According to GGA-PBEsol, Ti5Sb in Cmmm, #65 has a volume of 17.1 Å^3/atom.
According to r2SCAN meta-GGA, GaCdAsS in R3m, #160 has a volume of 23.9 Å^3/atom.
At the HSE12s level, Ag4Cl2IBr in I-4, #82 shows a volume of 30.6 Å^3/atom.
According to HSE06 hybrid DFT, ordered Ga0.4Al0.6N in C2/m, #12 has a volume of 8.7 Å^3/atom.
According to MACE-MPA-0 (machine-learned potential), YPt3As in I4mm has a volume of 18.7 Å^3/atom.
At the GGA-PBEsol level, ZnCaGe in P63/mmc, #194 shows a volume of 21.0 Å^3/atom.
According to GGA-PBEsol, Al4CuPdY2 in Amm2, #38 has a volume of 18.1 Å^3/atom.
According to r2SCAN meta-GGA, Sn3In8 in C2/m, #12 has a volume of 26.6 Å^3/atom.